Computed values

We ran r²SCAN on Al3CuLa2 [P6/mmm] and found that its shear modulus G is 41 GPa and its Young modulus is 100 GPa.
We ran the study of a defect (r2SCAN+rVV10, against HSE06's band edges, with one trapped carrier's self-interaction removed) on the point defect P(Te) in Be2CdMg2Te5 [Cc] and found that its defect formation energy for a midgap Fermi level, minimized over the allowed atomic chemical potentials is 0.34 eV.
When GaNb3O6 [P63/mcm] is calculated with r²SCAN, the shear modulus G is 117 GPa and the Young modulus is 286 GPa.
We ran r²SCAN on La6MoO12 [R-3] and found that its theoretical density is 6.13 g/cm^3, its signed distance to the hull of all other phases (positive above) is 6 meV atom⁻¹ and its cohesive energy per atom is 6.76 eV per atom.